Calculated properties

Calculations on the (Al_{Si} + B_{C}) complex in 4H-SiC (P63mc) (4H polytype, charge +1, spin 1/2, on the hexagonal site of Si and the quasi-cubic site of C, about Cs symmetry, nucleus: Si with 4 C at 1.88 to 1.89 Å, 4.74 Å from the atom with the most spin, mean of 2 alike) with r2SCAN on HSE06 geometries (remark: this charge is never the stable one; probably depends on the cell's size; a mean over unlike nuclei or directions) yield an atomic spin population (Voronoi partitioning) of 0.005 electrons.

Calculations on Bi-doped β-Ga2O3 (C2/m, 8.33% of Ga sites substituted, 3.2×10²¹ cm⁻³) (ordered array of neutral impurities, 6 nearest-neighbor O, pure host's r2SCAN lattice, spin-orbit coupling neglected) with LAK on r2SCAN geometries (remark: not checked against measurements; one dopant per cell can't show mixed charge states) yield a host-band free-carrier density normalised to the dopant density of 0.00.

With RPBE, we obtain for diffusion of the pair of substitutional Cl and a vacancy on N sites along the (11-22) twin boundary in WC-type TaN (remark: not checked against measurements) a migration energy along [1-100] of 3.19 eV and a migration energy along [11-2-3] of 2.95 eV.

With PBEsol ΔSCF on r2SCAN+rVV10 geometries, we obtain for a surface Ti atom (bonded to 5 N, and to N of the adsorbate; 0.3 Å above the adsorbate-free surface's top heavy atom) beside the adsorbed product of the step SiH3* → SiH2* + H* (earlier: SiH3(NiPr2) dissociates at its bond to NiPr2) on bare TiN(100) (coverage 0.86 per nm²) (remark: its lab check passed, but had no case like this; the product may have lower forms) a ΔBE(Ti 2p3/2) vs. the substrate peak of 0.45 eV.

Calculations on W on B's site in zinc-blende BP (F-43m) (neutral, 1 unpaired electron, 1e20 defects/cm³) with HSE06 (partly with r2SCAN force constants) + T-matrix and Boltzmann transport (remark: the same calculation in r2SCAN missed its lab check; leaves out scattering by the defect's spin or reorientation; rough, as its electronic state depends on the k-points; the force constants are rough) yield a lattice thermal conductivity κL at 200 K of 149 W/mK, a lattice thermal conductivity κL at 400 K of 93.9 W/mK and a lattice thermal conductivity κL at 600 K of 73.4 W/mK.

With r2SCAN+rVV10, we obtain for the reaction SiH2(g) + H* → SiH3* (insertion in a surface bond) at a surface In atom on H-covered InN(0001) (H on three top atoms in four, 1.30 nm² cell) (remark: not checked against measurements; a structure isn't fully relaxed) an adsorption energy prior to reaction, negative for binding of -2.17 eV and a product energy referenced to the separated reactants, at the energetically preferred site found of -3.18 eV.

Calculations on a Ga atom (bonded to 5 O at 1.86 to 2.05 Å) in non-crystalline Ga2O3 (no defects, quench #7) with LAK on r2SCAN geometries (remark: such values missed their lab check; a learned potential made the glass) yield a nuclear quadrupole coupling constant C_Q of ⁷¹Ga of -14.3 MHz.

Calculations on the band of the antisymmetric N-C stretch of CH3 bonded to N (2 modes per cell) at the reacting site before the step N-Hf(NH2)(NMe2)2* + NH3 → N-Hf(NH2)2(NMe2)* + HNMe2 (earlier: Hf(NMe2)4 binds at N-H and loses NMe2 as HNMe2, then NH3 replaces the grafted group's NMe2 with NH2, releasing HNMe2) on β-Si3N4(0001) with NH2 and NH coverages of 6.0 and 6.0 nm⁻² (1.5 nm² supercell) with GGA-PBEsol (remark: such values missed their lab check in r2SCAN+rVV10) yield an intensity-weighted ⟨ν̃_harm⟩ of 1176 cm^-1.

With r2SCAN on HSE06 geometries, we obtain for B on Si's site next to B on Si's site in Si2N2O (Cmc21) (charge -1, spin 1/2, about C1 symmetry, nucleus: Si with 1 O at 1.62 Å and 3 N at 1.71 to 1.79 Å, 1.79 Å from the atom with the most spin) (remark: the isotropic part lacks core polarization) a ²⁹Si Fermi contact term of 33.4 MHz and an anisotropic ²⁹Si hyperfine constant b (A∥ = a + 2b) of -0.51 MHz.

With r2SCAN+rVV10, we obtain for the reaction GeCl3* + H* → GeCl2* + HCl(g) (elimination from an adsorbed fragment; the group's Cl leaves with the other site's H, and its Ge atom bonds to that site) at two bonded surface atoms (Ge-GeCl3 and Ge-H) on Si(110) with all other surface sites terminated by H (1.25 nm² surface cell) (remark: the saddle may be that of another motion) a TS bond length of the new Cl-H bond of 1.32 Å, a Ge–Ge separation in the transition state (bond formed in the reaction) of 3.51 Å, a saddle-point distance R(Ge···Cl) of the bond broken in the reaction of 4.43 Å and a saddle-point distance R(Ge···H) of the bond broken in the reaction of 2.32 Å.

With HSE, we obtain for the (Mg_{Al} + N_{O}) complex in theta-Al2O3 (charge +1, spin 1/2, on the O site with 3 Al at a mean 1.83 Å and the Al site with 6 O at a mean 1.93 Å, about C1 symmetry, nucleus: O with 3 Al at 1.73 to 1.87 Å, 2.71 Å from the atom with the most spin) a net p-electron spin within the atom's projector augmented-wave sphere of 0.018 electrons.

Calculations on CH3CH2I(a) → CH3CHI(a) + H(a) on the Mo(110) surface with a preadsorbed oxygen density of 10.7 atoms/nm² (1.12 nm² surface supercell) with rev-vdW-DF2 (remark: the layer has a lower arrangement that the search missed; the layer rearranges into a higher form than its reference, and a lower one may exist; further bonds break past the saddle) yield a C–H distance in the transition state, breaking bond of 1.53 Å, a magnitude of the imaginary vibrational wavenumber at the saddle point, slab kept rigid of 886 cm^-1, a net adsorbate charge at the transition state from Bader analysis of -0.16 e and a ZPE difference between transition state and initial state of -0.17 eV.

With HSE06-D3(BJ)//r2SCAN+rVV10, we obtain for a neutral As atom on N's site in clean AlN(000-1)-(2×2) with Al adatoms (surface cell area 1.00 nm²) (remark: r2SCAN+rVV10 missed its lab check) an E_seg (atomic layer 5 → adatom-bearing site in layer 1, negative = favorable) of -3.31 eV, an energy change on moving the solute from the fifth atomic layer to a threefold top-layer site (negative if favourable) of -2.54 eV and a third-atomic-layer segregation energy referenced to the fifth atomic layer (negative if exothermic) of -1.83 eV.

Calculations on CH3CH(CH2)NC(CH2)NCH(CH3)CH3* → CH3CH(CH3)NC(CH2)NCH(CH2)CH2* + H* on the Ni/Si-terminated NiSi(010) surface (lattice parameters b < a < c) with optB88-vdW//rev-vdW-DF2 (remark: the same calculation in rev-vdW-DF2 missed its lab check; the surface itself rearranges) yield an energy barrier for the surface reaction from the adsorbed initial state of 1.07 eV.

Calculations on an O atom (neighbours Zn at 1.91 Å (which has 4 O), Zn at 2.00 Å (4 O), Zn at 2.01 Å (4 O), Zn at 2.05 Å (4 O)) in amorphous In-Zn oxide (In:Zn = 1:5) (defect-free, quenched sample 2, 1 eV broadening, energy scale calibrated to ZnO's measured peak) with r2SCAN with a full core hole (remark: not checked against measurements; a learned potential made the glass) yield a σ_peak (O K-edge absorption, 1st of 3 peaks) of 1.08 Mb, a peak absorption cross section at the oxygen K edge (2nd peak out of 3) of 0.92 Mb and an O K-edge absorption cross section at the 3rd of 3 peaks of 0.52 Mb.

Calculations on a surface O atom (bonded to Si, and to Si of the adsorbate; accepting an H bond from O; 0.2 Å above the adsorbate-free surface's top heavy atom) beside the adsorbed product of the step O-H* + Si2Cl6 → O-Si(SiCl3)Cl2* + HCl (SiCl3 = trichlorosilyl) on (0001)-oriented crystalline SiO2 (α-quartz) with 9.7 geminal surface hydroxyls per nm² (0.70 nm⁻² coverage) with PBEsol ΔSCF on r2SCAN+rVV10 geometries (remark: its lab check passed, but had no case like this; the product may have lower forms) yield an EB(O 1s) (adsorbate-free surface E_vac = 0, calibrated to one experimental line) of 538.25 eV and a ΔBE(O 1s) vs. the substrate peak of 0.27 eV.

With HSE, we obtain for Ir on Ti's site in rutile TiO2 (P42/mnm) (net spin 2 μB at charge +1 and 1 μB at charge 0) (remark: depends on the cell's size; such barriers missed their lab check, and real ones can be far lower) a classical electron trapping barrier from configuration-coordinate potential energy curves, defect charge +1 before capture of 0.58 eV and a Marcus barrier height for electron trapping at the defect with charge +1 of 0.47 eV.

With rev-vdW-DF2, we obtain for Al(CH3CH(CH2)CH3)2Cl → Al(CH3CH(CH2)CH3)Cl + CH3CH(CH2)CH3 (all species adsorbed, Ni2Al3(10-11), Al termination) (remark: this method puts whole depositions too far uphill) a reaction energy with each species adsorbed separately of -0.36 eV.

Calculations on the (La_{Hf} + H_{i}) complex in HfZrO4 (Pc) (polar orthorhombic phase, Hf and Zr in alternate (001) planes, charge +1, spin 1/2, about C1 symmetry, nucleus: Zr with 7 O at 2.01 to 2.35 Å, 2.11 Å from the atom with the most spin) with HSE (remark: a lower, rearranged state exists; the isotropic part is numerically unsure by about 3 MHz; the isotropic part lacks core polarization) yield an isotropic component of the ⁹¹Zr hyperfine tensor of 14.7 MHz.

Calculations on perovskite PbTiO3 ((111) film at +2% biaxial strain, space group Cm, pseudocubic axes a ≤ b ≤ c) with r2SCAN+rVV10 (remark: not checked against measurements; the cell is polar, so this may be a frozen ferroelectric's response) yield a formal-charge ionic polarization of 53.3 μC/cm2.

Calculations on Au_{i} in zincblende ZnTe with HSE yield a nearest-neighbour Au–Zn distance, charge state +1 of 2.60 Å, a nearest-neighbour Au–Zn distance, charge state 0 of 2.66 Å and a nearest-neighbour Au–Zn distance, charge state -1 of 2.56 Å.

With r²SCAN, we obtain for a Ga atom (bonded to 4 O; 3.45 Å from the defect) at an O vacancy holding one H (charge +1; as H on metal; the missing O was bonded to 1 In and 2 Ga; nearest metals Ga at 1.8 Å, Ga at 1.9 Å, In at 2.4 Å, Ga at 3.2 Å and Ga at 3.5 Å) in amorphous In-Ga-Zn-O (In:Ga:Zn = 1:4:1) (remark: such values missed their lab check; a learned potential made the glass) a nuclear quadrupole coupling constant C_Q of ⁷¹Ga of -13.6 MHz and a quadrupolar asymmetry parameter ηQ of 0.44.

Calculations on Mn_{i} in o-HfO2 (Pca21) with DD-RSH-CAM (remark: a lower state may be missing; less sure for a partly filled d or f shell; this method missed its lab check) yield a transition level ε(+/0) measured from the VBM of 5.59 eV, a transition level ε(+/0) measured down from the CBM of 1.54 eV, a transition level ε(0/−) measured from the VBM of 5.98 eV, a transition level ε(0/−) measured down from the CBM of 1.14 eV, a transition level ε(−/3−) measured from the VBM of 6.35 eV and a transition level ε(−/3−) measured down from the CBM of 0.77 eV.

Calculations on hafnium on the silicon site near the HfO2/silicon(001) interface (2.7 Å into the Si from interface 2, the lower (001) face of Si against HfO2, at a site bonded to 4 Si) with HSE (remark: one site in one model) yield a net spin polarization N↑ − N↓ in charge state 0 of 0.00 μ_B, a d(Hf–O), shortest bond of the Hf atom, q = 0 of 2.248 Å and a Q(Hf) from IAO analysis, charge state 0 of 0.93 e.